When the etch step *CuF + *F → CuF2(g) (the Cu is an adatom, and takes F from the terrace) on Cu(100) with its terrace covered by 1.0 F per nm² (1.01 nm² cell) is calculated with r2SCAN+rVV10, the Cu-F separation at the saddle point (bond formed in the reaction) is 2.38 angstrom, the Cu–F distance at the saddle point, shorter of two bonds broken by the reaction is 2.07 angstrom, the Cu–F distance at the saddle point, longer of two bonds broken by the reaction is 3.12 angstrom and the lower bound on the imaginary frequency of the transition state is 120 cm-1.